orthorhombic V-Ti-Re compound V<sub>9</sub>Ti<sub>2</sub>Re (space group Cmmm), (010)-plane biaxial strain: +3%
functional: r2SCAN meta-GGA
longest distance from V to its first shell of neighbours: 3.281 Å
strain normal to the (010) plane: -4.002 %